Calculated properties

Task: estimate the GGA-PBE result for a (010) slab of In2GaAs2Sb (Imm2) (thickness t = 6.5 Å).
Answer: CBM depth below vacuum 4.2 eV

Task: estimate the rev-vdW-DF2 result for a (001) slab of rocksalt barium oxide (Fm-3m) (thickness t = 11.2 Å).
Answer: CBM depth below vacuum 1.5 eV
Measurements on BaO (Fm-3m) find an electron affinity of 1.3 eV.

Task: estimate the rSCAN result for a slab model of the (11-20) surface of InGaN2 (≈8-Å-thick layer, indices in the ordered crystal's lattice basis).
Answer: CBM depth below vacuum 4.6 eV

Q: What does PBEsol+D3(BJ) give for a (110) slab of GaP (gallium phosphide) (thickness t = 7.7 Å)?
A: The CBM depth below vacuum is 4.3 eV.
In the lab, it shows an electron affinity of 3.45 eV (single crystal, (110) face, cleaved surface, approximate preliminary value, photoemission).